Computed values

[RPBE] Σ3 (111)[1-10] symmetric tilt grain boundary of CsCl-structured RuAl with substitutional Ag on Al sites, 1.62 solute atoms/nm² (remark: not checked against measurements): segregation energy relative to the equivalent site in bulk RuAl (negative if bound), most stable site = -1.20 eV